formula, space group, case, method, remark, result
Cu3TaTe4, P-43m, -, r2SCAN, -, ΔEf -0.33 eV per atom
Mg2GaAsN4, Pmn21, "temperature: 300, mass of: Ga, mass: 114.8", "Boltzmann equation in r²SCAN, with Ga's mass set to 114.8", -, "wave-like tunneling fraction of the lattice thermal conductivity at 300 K from the Boltzmann transport equation in r2SCAN with the mass of one element altered 0.39 %; relative weight of four-phonon processes in the scattering of heat-conducting phonons at 300 K after changing the mass of one atomic species (r2SCAN Boltzmann transport) 2.1 %; mean free path above which phonons carry half of the heat at 300 K (Boltzmann transport equation, r²SCAN, altered mass for one element) 315.9 nm; a-axis lattice thermal conductivity κ_lat at 300 K with mass substitution on one element (r2SCAN, phonon BTE) 54.46 W/m-K; κL along b at 300 K (r2SCAN, phonon BTE, modified mass for one element) 38.03 W/m-K; c-axis lattice thermal conductivity at 300 K from the Boltzmann transport equation in r2SCAN with the atomic mass of one element altered 54.66 W/m-K"
α-elemental tin, "Fd-3m, No. 227", -, "Meep, on r²SCAN+rVV10", -, image contrast of the mask's dense lines 93.4 %; mask ΔBF between two pitches 17.9 nm
monoclinic Al2Zn2S5, "C2, No. 5", "temperature: 300, bands: hse06, carriers: electrons, doping: 19", perturbation theory (r²SCAN), -, clamped-ion permittivity ε∞ used for AMSET transport calculations 4.9
monoclinic lanthanum orthotantalate(001) surface, "P2_1/c, No. 14", -, r2SCAN, -, surface energy σ 1.01 J/m^2
monoclinic Y2O4, "C2/m, No. 12", "temperature: 300, grain: 20", "Boltzmann equation in PET-MAD, on a structure that the potential relaxed and DFT didn't", -, mean phonon thermal conductivity κph at 300 K and 20 nm grain size from the Boltzmann transport equation with a machine-learned interatomic potential 6.60 W/m-K
orthorhombic Ag4BaTe3, "Cmcm, No. 63", -, HSEsol, -, calculated Eg (direct) 0.82 eV; density 7.23 g cm⁻³; E_compound − E_competing phases 14 meV atom⁻¹
Ga2SiS, I-42d, -, r²SCAN+rVV10, -, density 3.89 g cm⁻³; E_compound − E_competing phases 56 meV atom⁻¹; cohesion energy 3.82 eV per atom
CdGa4As4S, Cm, "gap: own, wavelength: 589, thickness: 500", "r²SCAN with independent particles and r²SCANh's gap, at long wavelengths", -, n(0) (IPA) 3.06; static birefringence Δn (IPA) 0.025
RhTe6Br3, R-3c, -, "strained cells' levels (r²SCAN, without spin-orbit coupling)", -, hole deformation potential 2.6 eV
cubic PtSbTe, "P2_13, No. 198", compare: mixture, LDA against the same mixture relaxed again, -, LDA energy relative to the mixture of competing phases 40 meV atom⁻¹
monoclinic Mn4Sc3LuSi4, "Pm, No. 6", -, r²SCAN+rVV10, -, volume 16.8 Å³/atom
trigonal Ta2Mn4O9, "P-3c1, No. 165", -, Boltzmann equation in the hybrid HSE06, without scattering by spins, lattice thermal conductivity anisotropy κ_max/κ_min at 300 K (HSE06) 1.17; smallest principal value of the lattice thermal conductivity tensor at 300 K (HSE06) 3.52 W/m-K; orientationally averaged κph at T = 300 K from the BTE with HSE06 force constants 3.72 W/m-K
tetragonal barium tritelluride (BaTe3), "P-42_1m, No. 113", -, r2SCAN, -, highest hole effective mass in any crystal direction 1.55 m_0; energy separation to the next band at the valence band maximum 0.39 eV; minimum splitting between the top two valence bands near the VBM 0.00 eV; abs(Ev↑ − Ev↓) 0.00 eV
triclinic Ca4Ge4O11, "P1, No. 1", -, r²SCAN+rVV10, -, volume 11.2 Å³/atom
ScCu2Al, Fm-3m, (331) surface, r2SCAN, -, surface energy σ 1.66 J/m^2
orthorhombic lithium nickel vanadate (LiNiVO4), "Imma, No. 74", -, Boltzmann equation in the hybrid HSE06, without scattering by spins, "HSE06 Boltzmann-transport lattice thermal conductivity anisotropy (highest/lowest direction) at 300 K 1.62; lattice thermal conductivity along the least conductive direction at 300 K (BTE, HSE06) 5.02 W/m-K; HSE06 lattice thermal conductivity κ_lat at 300 K, averaged over x, y and z 6.66 W/m-K"
monoclinic InAsTe3, "C2/m, No. 12", -, HSE06, -, volume 35.5 Å³/atom
hexagonal ordered GaTe0.25Se0.75, "P6_3mc, No. 186", -, r²SCAN+D4, -, bulk modulus B 29 GPa
orthorhombic PbZn5La2, "Cmcm, No. 63", -, r2SCAN, -, density 7.67 g cm⁻³; E_compound − E_competing phases 8 meV atom⁻¹; cohesion energy 2.72 eV per atom; density of states at the Fermi energy 0.46 per eV per atom
monoclinic BiSb3Se6(100) surface, "P2_1/m, No. 11", -, r²SCAN+rVV10, -, surface energy σ 0.22 J/m^2
orthorhombic NbTaB3, "Cmcm, No. 63", -, r²SCAN with the coupling to phonons, -, linear specific heat coefficient at the r2SCAN level 4.51 mJ/(mol K²)
columbite calcium metaniobate, -, -, HSE06, -, calculated Eg (direct) 5.42 eV
olivine-type lithium manganese arsenate, -, -, r²SCAN+U, -, maximum on-site magnetic moment 4.24 μB; Js 0.00 T; energy change from FM to the most stable non-FM ordering -14 meV per magnetic atom